Calculated properties

pristine m-ZrO2(001), ordered monolayer of the thiol C6H6S (R-SH → RS* + H*, R = phenyl, H* on a surface anion), 3.73 molecules/nm², 1 per cell / rev-vdW-DF2 (remark: this kind of calculation missed its lab check; such changes were mostly too negative; the surface may rebuild to a lower form) / work function change upon coating (vacuum level shift, no band bending) -1.07 eV
bare Ag(111) substrate, ordered monolayer of the carboxylic acid C13H10O2 (R-COOH → RCOO* + ½ H2, R = biphenyl-4-yl), 3.97 molecules/nm², 2 per cell / r2SCAN+rVV10 on rev-vdW-DF2 geometries (remark: this kind of calculation missed its lab check; such changes were mostly too negative) / work function shift ΔΦ on coating -0.67 eV
hydroxylated rutile SnO2(110), with 4.7 terminal OH and 4.7 bridging OH per nm², ordered monolayer of the silanetriol C4H12O3Si (O-H* + R-Si(OH)3 → O-Si(OH)2R* + H2O, R = butyl), 4.66 molecules/nm², 2 per cell / r2SCAN+rVV10 on rev-vdW-DF2 geometries (remark: this kind of calculation missed its lab check; sensitive to the slab's thickness; such changes were mostly too negative; the silanes aren't cross-linked; includes a rearrangement of the surface) / work function change upon coating (vacuum level shift, no band bending) 0.16 eV
bare Rh(111), ordered monolayer of the carboxylic acid C12H22O2 (R-COOH → RCOO* + ½ H2, R = undec-10-enyl), 5.36 molecules per nm², 1 per cell / optB88-vdW on rev-vdW-DF2 geometries (remark: this kind of calculation missed its lab check; such changes were mostly too negative; noisy by about 0.05 eV) / work function shift ΔΦ on coating -1.33 eV
bare Al(111) substrate, ordered monolayer of the phosphonic acid C12H11O3P (R-PO(OH)2 → RPO3H* + ½ H2, R = biphenyl-4-yl), 4.15 molecules/nm², 2 per cell / optB88-vdW on rev-vdW-DF2 geometries (remark: this kind of calculation missed its lab check; such changes were mostly too negative; noisy by about 0.05 eV; a thicker slab binds a little more weakly; a proton has passed between the heads, so the equation gives their average form) / work function shift ΔΦ on coating -1.72 eV